Simulation summary

Task: estimate the r2SCAN ΔSCF on r2SCAN+rVV10 geometries result for a surface Hf atom (bonded to 6 O, and to N of the adsorbate; 0.9 Å below the adsorbate-free surface's top heavy atom; one of 3 alike) beside the adsorbed product of the step Hf(NMe2)4 → Hf(NMe2)3* + NMe2* on bare (-111) surface of monoclinic HfO2 (θ = 0.76 nm⁻²) (remark: its lab check passed, but had no case like this; the product may have lower forms; less sure for a transition metal in a compound).
Answer: Hf 4f7/2 CLS relative to the substrate component -0.04 eV, initial-state Hf 4f7/2 chemical shift referenced to the substrate signal -0.02 eV and relaxation contribution to the Hf 4f7/2 chemical shift with respect to the substrate peak -0.02 eV